| compound | symmetry | system | method | remark | isotropic part of the surface stress tensor (positive for tension) [N/m] |
|---|---|---|---|---|---|
| Cd2GeAs4 | Pnma | (100) surface, ending in As over Cd2As | r2SCAN | - | 0.4 |
| hexagonal Ta₄GaC₃ | P6₃/mmc, No. 194 | (10-10) slab, Ga (out of Ta₂GaC₂) termination above 2 Ta (out of Ta₄C₂), 2 C (out of Ta₂GaC₂), Ta₂Ga (out of Ta₂GaC₂), Ta₂C₂ (out of Ta₄C₂), Ta₂C₂ (out of Ta₂GaC₂) and Ta₂GaC₂ | r2SCAN | - | 4.2 |
| triclinic C₁₃H₁₃AgN₄O₃S | P-1, No. 2 | (10-1) slab, 2 H termination above C₂H and C₃H | r²SCAN+rVV10 | - | 0.0 |
| tetragonal SmMn₂Si₂ | I4/mmm, No. 139 | (001) slab, half a layer of Sm termination above Si | r2SCAN | - | 1.2 |
| La3Ag4Si4 | Immm | (100) surface, ending in La3Ag4Si4 over La3Ag4Si4 | r2SCAN | - | 0.7 |
| tetragonal YAg₂ | I4/mmm, No. 139 | (110) slab, YAg₂ termination above YAg₂ | r2SCAN | - | 1.3 |
| cubic K₃AuO | Pm-3m, No. 221 | (110) slab, half a layer of K termination above KAuO | r²SCAN+rVV10 | The ionisation energy lies outside the usual range, so it may be wrong | 0.3 |
| rhombohedral Ca₄NiO₆ | R-3c, No. 167 | (10-11) slab, half a layer of Ni termination above O | r²SCAN+U | - | 0.9 |
| La2IrGa10 | I4/mmm | (001) surface, ending in half a plane of Ga over Ga | r2SCAN | - | 1.1 |
| tetradymite-type Sb₂Te₂Se | - | (01-18) slab, Te termination above Sb | r²SCAN+rVV10 | - | 0.0 |
| HgIn2Te2 | P21/m | (001) surface, ending in Hg over InTe | r²SCAN+rVV10 | - | 0.5 |
| tetragonal LaC₂ | - | (101) slab, half a layer of La termination above C | r2SCAN | - | 0.1 |